First-principles data

crystal & case & functional & remark & quadrupole coupling C_Q of ¹⁷O [MHz] \\
\hline
low-density a-InGaZnO$_4$ model with ρ = 4.75 g·cm⁻³ & O atom (bonded to 1 Ga and 2 Zn at 1.82 to 1.94 Å), non-defective cell, melt-quench realization 8 & HSE06 on r2SCAN geometries & such values missed their lab check; a learned potential made the glass & 3.87 \\